DFT results

Crystal  Case  Theory  Remark  out-of-plane IR intensity per cell [km/mol]
otherwise H-covered Si(001)-2×1  band of the bend of GeH bonded to Cl and two Si (the higher in wavenumber of 2 such; one mode per cell) at the reacting site before the step Cl* + H* → HCl(g) (with one atom from each of two neighbouring top atoms that aren't dimerised (GeH-Cl and GeH-H); each site atom also has an outer H), 2.4 nm² cell  DFT (PBEsol)  not checked against measurements  6.9
a-SiO2 (4.1 OH/nm²)  band of the C-H stretch of CH2 bonded to C and N (the lower in wavenumber of 2 such; one mode per cell) at the reacting site after the step O-H* + Hf(NEtMe)4 → O-Hf(NEtMe)3* + HNEtMe, lateral cell size 1.5 nm²  r²SCAN+rVV10  not checked against measurements; one small patch, and a learned potential made the glass; the product may have lower forms  13